DFT results

According to PBEsol on HSE06 geometries, N on Si's site next to S on Si's site in diamond cubic Si (Fd-3m) (charge 0, spin 1/2, about C3v symmetry, nucleus: S with 3 Si at 2.31 Å, part of the defect, 2.31 Å from the atom with the most spin) (remark: the cell is far too small for this state; sensitive to the k-mesh) has a ³³S nuclear quadrupole coupling constant of 23.7 MHz and a spin-up minus spin-down electron count in the atom's Voronoi cell of 0.027 electrons.
According to DD-PBE0 on HSE06 geometries, the S–Si complex (S_Ge–Si_Ge) in diamond-cubic germanium (at the measured lattice, charge +1, spin 1/2, about Cs symmetry, nucleus: S with 1 Si at 2.26 Å and 2 Ge at 2.45 Å, part of the defect, 2.97 Å from the atom with the most spin) has a ³³S nuclear quadrupole coupling constant of 18.7 MHz and a spin-up minus spin-down electron count in the atom's Voronoi cell of 0.098 electrons.
According to DD-PBE0 on HSE06 geometries, the Cu–S complex (Cu_Zn–S_O) in wurtzite zinc oxide (charge +2, spin 1/2, about C1 symmetry, nucleus: S with 1 O at 1.65 Å, 1 Cu at 2.18 Å and 2 Zn at 2.38 to 2.41 Å, part of the defect, 2.18 Å from the atom with the most spin) has a ³³S nuclear quadrupole coupling constant of -45.8 MHz and a spin-up minus spin-down electron count in the atom's Voronoi cell of 0.189 electrons.
According to PBEsol on HSE06 geometries, S on O's site next to Ta on Hf's site in monoclinic HfO2 (P21/c) (charge -1, spin 1, on the O site with 3 Hf at a mean 2.08 Å, about C1 symmetry, nucleus: S with 1 Ta at 2.33 Å, 3 Hf at 2.37 to 3.07 Å and 1 O at 2.68 Å, part of the defect, 2.33 Å from the atom with the most spin) has a ³³S nuclear quadrupole coupling constant of -7.17 MHz and a spin-up minus spin-down electron count in the atom's Voronoi cell of 0.065 electrons.
According to DFT-HSE06, the C–S complex (C_Si–S_C) in 4H-silicon carbide (4H polytype, charge +1, spin 1/2, on the hexagonal site of C and the quasi-cubic site of Si, about Cs symmetry, nucleus: S with 3 Si at 2.13 to 2.15 Å, part of the defect, 2.45 Å from the atom with the most spin) has a ³³S nuclear quadrupole coupling constant of 15.2 MHz, a quadrupolar asymmetry parameter ηQ of 0.13, a spin-up minus spin-down electron count in the atom's Voronoi cell of 0.042 electrons, an atomic s spin population ρs (PAW sphere) of 0.008 electrons, a PAW-sphere p spin population of the atom of 0.010 electrons and an atomic d spin population ρd (PAW sphere) of 0.006 electrons.